Computed values

Mg0.875Zn0.125V2O4 (I4_1/a), disordered solid solution by r2SCAN+U -> alloy mixing energy E_mix -0.2 meV per atom, regular solution parameter Ω -0.015 eV per shared site, total spin moment per atom 0.00 Bohr magnetons per atom, density ρ 4.34 g/cm3, relative excess volume V^E/V_Vegard 0.0 %
Sn0.133Zn0.867S (F-43m), disordered solid solution by r2SCAN meta-GGA (remark: The cell didn't keep the structure that is given, since its atoms moved up to 1.1 Å from their sites, so its values are those of a distorted form) -> alloy mixing energy E_mix 34.9 meV per atom, regular solution parameter Ω 0.603 eV per shared site, density ρ 4.21 g/cm3, relative excess volume V^E/V_Vegard -2.7 %
Ba4Nb0.75Ta1.25O9 (P63/m), random alloy by r2SCAN meta-GGA -> alloy mixing energy E_mix -0.2 meV per atom, regular solution parameter Ω -0.007 eV per shared site, density ρ 6.18 g/cm3, relative excess volume V^E/V_Vegard 0.0 %
Al1.875Lu0.125O3 (R-3c), random alloy by r2SCAN meta-GGA -> alloy mixing energy E_mix 41.5 meV per atom, regular solution parameter Ω 1.772 eV per shared site, density ρ 4.56 g/cm3, relative excess volume V^E/V_Vegard 0.1 %
AgAl0.1In0.9O2 (R-3m), disordered solid solution by r2SCAN meta-GGA -> alloy mixing energy E_mix 13.6 meV per atom, regular solution parameter Ω 0.604 eV per shared site, density ρ 7.12 g/cm3, relative excess volume V^E/V_Vegard -0.1 %
Ru0.75V0.25O2 (P4_2/mnm), disordered solid solution by r2SCAN+U -> alloy mixing energy E_mix 14.4 meV per atom, regular solution parameter Ω 0.230 eV per shared site, density ρ 6.43 g/cm3, relative excess volume V^E/V_Vegard 0.4 %
TiCrGeC (P63/mmc), random alloy by r2SCAN meta-GGA -> alloy mixing energy E_mix 15.5 meV per atom, regular solution parameter Ω 0.124 eV per shared site, density ρ 6.12 g/cm3, relative excess volume V^E/V_Vegard -0.7 %
Al0.508Co0.492 (Fm-3m), disordered solid solution by r2SCAN meta-GGA (remark: The cell didn't keep the structure that is given, since it was strained by 26%, so its values are those of a distorted form) -> alloy mixing energy E_mix -194.8 meV per atom, regular solution parameter Ω -0.779 eV per shared site, total spin moment per atom 0.64 Bohr magnetons per atom, density ρ 5.70 g/cm3, relative excess volume V^E/V_Vegard 1.4 %
Hf0.5Sc0.5Al3 (Pm-3m), disordered solid solution by r2SCAN meta-GGA -> alloy mixing energy E_mix -10.0 meV per atom, regular solution parameter Ω -0.160 eV per shared site, density ρ 4.74 g/cm3, relative excess volume V^E/V_Vegard -0.2 %
La0.767Pb0.233Te (Fm-3m), disordered solid solution by r2SCAN+rVV10 (remark: The cell didn't keep the structure that is given, since its atoms moved up to 1.5 Å from their sites, so its values are those of a distorted form) -> alloy mixing energy E_mix 2.4 meV per atom, regular solution parameter Ω 0.027 eV per shared site, density ρ 6.72 g/cm3, relative excess volume V^E/V_Vegard 3.1 %
Cu2Cd0.75Mn0.25GeS4 (Pmn2_1), disordered solid solution by r2SCAN meta-GGA -> alloy mixing energy E_mix 1.0 meV per atom, regular solution parameter Ω 0.041 eV per shared site, total spin moment per atom 0.00 Bohr magnetons per atom, density ρ 4.51 g/cm3, relative excess volume V^E/V_Vegard 0.0 %
GdTi0.25Al0.75O3 (Pnma), random alloy by r2SCAN+U -> alloy mixing energy E_mix 16.0 meV per atom, regular solution parameter Ω 0.427 eV per shared site, total spin moment per atom 1.35 Bohr magnetons per atom, density ρ 7.31 g/cm3, relative excess volume V^E/V_Vegard 0.5 %